First-principles data

With DD-PBE0 on HSE06 geometries, we obtain for interstitial O next to interstitial O in α-Al2O3 [R-3c] (charge +1, spin 1/2, about C1 symmetry, nucleus: Al with 5 O at 1.77 to 2.11 Å, 2.48 Å from the atom with the most spin) (remark: the sign means little, as η is near 1) a ²⁷Al CQ of -7.55 MHz.